| Crystal | Symmetry | Method | Result |
|---|---|---|---|
| Cd2ScBiO6 | R3 | MACE-MPA-0 (machine-learned potential) | lowest zone-center optical phonon frequency (negative if imaginary) 84.73 cm^-1 |
| MgZn4Se4Te | Imm2 | r2SCAN | lowest zone-center optical phonon frequency (negative if imaginary) 45.24 cm^-1; mean electronic dielectric constant ε_∞ 6.203; orientationally averaged refractive index in the long-wavelength limit 2.491 |